AgGaTeSe (space group I212121); SCAN (remark: doubtful: it includes the strain energy of another functional's geometry); energy of mixing from AgGaTe2 and AgGaSe2 in the P-4m2 structure 7.914 meV/atom